MnZn(1 1 0) surface (space group Pm-3m), thickness t = 12.5 Å / GGA-PBEsol / work function 4.8 eV
W3Mo2Si10 (space group C2/m), Al substituting for Si (site 3 of 5), 10% Al / GGA-PBEsol / cell parameter a 8.529 angstrom / length of lattice vector b 3.196 angstrom / lattice constant c 15.06 angstrom / average distance from the dopant site to its 10 nearest neighbors 2.643 angstrom / change in average atomic volume 1.145 %
Pt (platinum) (space group Fm-3m), (0 0 1) face, thickness t = 17.6 Å / GGA-PBE / work function 5.5 eV; vs measured: Pt (Fm-3m): work function 5.3 eV (in vacuum)
WAl4 (space group P1), Cd replacing Al (site 7 of 7), 1/24 substitution / GGA-PBE / cell parameter a 5.272 angstrom / length of lattice vector b 5.306 angstrom / lattice constant c 9.299 angstrom / average distance from the dopant site to its 11 nearest neighbors 2.848 angstrom / change in average atomic volume 1.233 %